We ran CCSD(T)//ωB97X-D3(BJ) on the gas-phase dissociation GeH2(iPr) → GeH(iPr) + H (remark: not checked against measurements) and found that its bond dissociation energy at 0 K is 2.41 eV. We ran PBE0-D3(BJ)//ωB97X-D3(BJ) on the gas-phase dissociation BBr3(OMe2) → BBr3 + Me2O (remark: not checked against measurements) and found that its bond dissociation energy at 0 K is 0.53 eV. We ran PBE0-D3(BJ)//ωB97X-D3(BJ) on the gas-phase dissociation C6H5Cl → Ph + Cl (parent molecule: chlorobenzene) (remark: not checked against measurements) and found that its bond dissociation energy at 0 K is 4.14 eV. We ran r2SCAN-D4//ωB97X-D3(BJ) on the reaction AuCl(NH3)(g) → AuCl(g) + NH3(g) (remark: not checked against measurements) and found that its bond dissociation energy at 0 K is 2.09 eV. When the reaction SbH2(NH2)(g) → SbH2(g) + NH2(g) is calculated with B2GP-PLYP-D3(BJ)//ωB97X-D3(BJ) (remark: not checked against measurements), the bond dissociation energy at 0 K is 2.51 eV. When the gas-phase dissociation EtCOOH → CH2C(O)OH + CH3 (parent molecule: propionic acid) is calculated with r2SCAN-D4//ωB97X-D3(BJ) (remark: not checked against measurements), the bond dissociation energy at 0 K is 3.30 eV. We ran ωB97M-V//ωB97X-D3(BJ) on MoI → Mo + I (gas phase) (remark: not checked against measurements; includes a large, rough spin-orbit shift) and found that its bond dissociation energy at 0 K is 2.57 eV. When the gas-phase dissociation Ru(dmae)2 → Ru(dmae) + dmae (dmae: 2-dimethylaminoethoxo) is calculated with ωB97M-V//ωB97X-D3(BJ) (remark: not checked against measurements; a ground state's spin is unsure), the bond dissociation energy at 0 K is 5.14 eV. When the gas-phase bond fission of CF2Br yielding CFBr + F is calculated with r2SCAN-D4//ωB97X-D3(BJ) (remark: not checked against measurements), the bond dissociation energy at 0 K is 4.27 eV. When the gas-phase dissociation AlH2(hmds) → AlH2 + hmds (hmds: bis(trimethylsilyl)amido) is calculated with ωB97M-V//ωB97X-D3(BJ) (remark: not checked against measurements), the bond dissociation energy at 0 K is 4.85 eV. When the gas-phase dissociation YCl2(OiPr) → YCl2 + OiPr is calculated with ωB97M-V//ωB97X-D3(BJ) (remark: not checked against measurements), the bond dissociation energy at 0 K is 5.14 eV. We ran CCSD(T)//ωB97X-D3(BJ) on the gas-phase bond fission of WHCl3 yielding WCl3 + H (remark: not checked against measurements) and found that its bond dissociation energy at 0 K is 2.80 eV. We ran PBE0-D3(BJ)//ωB97X-D3(BJ) on the gas-phase dissociation allyl → CH2=C=CH2 + H (parent molecule: allyl radical) (remark: not checked against measurements) and found that its bond dissociation energy at 0 K is 2.48 eV. When the gas-phase dissociation SnH3(vinyl) → SnH3 + C2H3 is calculated with CCSD(T)//ωB97X-D3(BJ) (remark: not checked against measurements), the bond dissociation energy at 0 K is 3.24 eV. When the reaction GaO(OH)(g) → GaO(g) + OH(g) is calculated with r2SCAN-D4//ωB97X-D3(BJ) (remark: not checked against measurements), the bond dissociation energy at 0 K is 3.64 eV. We ran PBE0-D3(BJ)//ωB97X-D3(BJ) on the gas-phase bond fission of PH2Cl yielding PHCl + H (remark: not checked against measurements) and found that its bond dissociation energy at 0 K is 3.12 eV. When the gas-phase bond fission of ZrOBr yielding ZrBr + O is calculated with CCSD(T)//ωB97X-D3(BJ) (remark: not checked against measurements; some of this molecule's thresholds have a large triples correction; a ground state's spin is unsure), the bond dissociation energy at 0 K is 8.08 eV. We ran B2GP-PLYP-D3(BJ)//ωB97X-D3(BJ) on the gas-phase dissociation HCOCl → HCO + Cl (remark: not checked against measurements) and found that its bond dissociation energy at 0 K is 3.43 eV. When SbO → Sb + O (gas phase) is calculated with CCSD(T)//ωB97X-D3(BJ) (remark: not checked against measurements), the bond dissociation energy at 0 K is 4.15 eV. When the gas-phase bond fission of SbHCl yielding SbH + Cl is calculated with B2GP-PLYP-D3(BJ)//ωB97X-D3(BJ) (remark: not checked against measurements), the bond dissociation energy at 0 K is 3.09 eV. When the gas-phase bond fission of TiF3Cl yielding TiF2Cl + F is calculated with r2SCAN-D4//ωB97X-D3(BJ) (remark: not checked against measurements), the bond dissociation energy at 0 K is 5.91 eV. When the gas-phase dissociation HfCp(NMe2)2 → HfCp(NMe2) + NMe2 is calculated with r2SCAN-D4//ωB97X-D3(BJ) (remark: not checked against measurements), the bond dissociation energy at 0 K is 3.91 eV. When the gas-phase bond fission of PbH3 yielding PbH2 + H is calculated with ωB97M-V//ωB97X-D3(BJ) (remark: not checked against measurements), the bond dissociation energy at 0 K is 1.37 eV. We ran r2SCAN-D4//ωB97X-D3(BJ) on the gas-phase dissociation AlMe2(NH2) → AlMe(NH2) + CH3 (remark: not checked against measurements) and found that its bond dissociation energy at 0 K is 3.29 eV.